Computed values

1. monoclinic CuSr4O5 [No. 11]: r2SCAN meta-GGA density 5.08 g/cm³, energy above competing phases 115 meV/atom, cohesive energy 4.99 eV/atom
2. Sn3S13 [Cm]: the RPA on formation and cohesion (on PBEsol's orbitals) (remark: from white Sn) formation energy by the RPA -0.25 eV per atom
3. tetragonal CoTeO2F2 [No. 109]: a study of an altermagnet's splitting in HSE06 (with r2SCAN's k-mesh correction) mean altermagnetic splitting in HSE06 0.078 eV
4. tetragonal BiLaRa2O6 [No. 87]: HSE06 hybrid DFT formation energy -2.33 eV per atom